r2SCAN with half a core hole predicts that an O atom (of a hydroxyl; neighbours Ga at 2.11 Å (which has 6 O), In at 2.18 Å (6 O), In at 2.51 Å (6 O); H at 1.008 Å; 1.01 Å from the defect) at interstitial H (charge +1; as a hydroxyl; nearest metals Ga at 2.5 Å, In at 2.5 Å, In at 2.6 Å, Ga at 2.7 Å and In at 2.8 Å) in amorphous In-Ga-Zn oxide (In:Ga:Zn = 4:2:3) (1 eV broadening, energy scale calibrated to ZnO's measured peak) (remark: such values missed their lab check; a learned potential made the glass) has an onset energy of the oxygen K-edge NEXAFS spectrum at the 0.25 Mb level of 532.84 eV, an intensity-weighted mean energy of the O K-edge absorption (528–548 eV) of 539.90 eV, an O K-edge XAS peak position (1st of 2 peaks) of 534.7 eV and an O K-edge absorption peak energy (2nd of 2 peaks) of 540.5 eV.
LAK with a full core hole on r2SCAN geometries predicts that an O atom (neighbours Ga at 1.88 Å (which has 4 O), Zn at 1.98 Å (4 O), In at 2.11 Å (5 O)) in amorphous InGaZnO4 (cooled at 270 K/ps) (defect-free, quenched sample 7, 1 eV broadening, energy scale calibrated to ZnO's measured peak) (remark: such values missed their lab check; a learned potential made the glass) has an onset energy of the oxygen K-edge NEXAFS spectrum at the 0.25 Mb level of 531.70 eV, an intensity-weighted mean energy of the O K-edge absorption (528–548 eV) of 538.44 eV, an O K-edge XAS peak position (1st of 4 peaks) of 532.9 eV, an O K-edge absorption peak energy (2nd of 4 peaks) of 536.3 eV, a position of the 3rd of 4 oxygen K-edge X-ray absorption peaks of 538.4 eV and an O K-edge XANES peak energy (peak 4 of 4) of 545.2 eV.
r2SCAN with a full core hole gives an O atom (neighbours Ga at 1.83 Å (which has 4 O), Ga at 1.84 Å (4 O)) in amorphous Ga-Zn oxide (Ga:Zn = 5:1) (defect-free, quenched sample 3, 1 eV broadening, energy scale calibrated to ZnO's measured peak) (remark: such values missed their lab check; a learned potential made the glass) an onset energy of the oxygen K-edge NEXAFS spectrum at the 0.25 Mb level of 532.28 eV, an intensity-weighted mean energy of the O K-edge absorption (528–548 eV) of 538.05 eV, an O K-edge XAS peak position (1st of 3 peaks) of 534.3 eV, an O K-edge absorption peak energy (2nd of 3 peaks) of 537.6 eV and a position of the 3rd of 3 oxygen K-edge X-ray absorption peaks of 542.3 eV.
r2SCAN with a full core hole predicts that an O atom (neighbours Zn at 2.03 Å (which has 4 O), In at 2.10 Å (5 O), Zn at 2.17 Å (5 O), In at 2.17 Å (6 O); 3.36 Å from the defect) at an O vacancy (charge 0; the missing O was bonded to 2 In and 2 Zn; nearest metals Zn at 1.4 Å, In at 1.8 Å, Zn at 1.9 Å, In at 2.5 Å and In at 3.5 Å) in amorphous In-Ga-Zn-O (In:Ga:Zn = 2:1:3) (1 eV broadening, energy scale calibrated to ZnO's measured peak) (remark: such values missed their lab check; a learned potential made the glass) has an onset energy of the oxygen K-edge NEXAFS spectrum at the 0.25 Mb level of 531.49 eV, an intensity-weighted mean energy of the O K-edge absorption (528–548 eV) of 538.41 eV, an O K-edge XAS peak position (1st of 2 peaks) of 533.3 eV and an O K-edge absorption peak energy (2nd of 2 peaks) of 538.4 eV.